[SevenNet-0 (machine-learned potential)] GeSiO4 (P2_1, #4), neutral oxygen vacancy (V_O) (site 2 of 4), supercell size: 24 atoms, reference: pure elements: ΔEf = 3.45 eV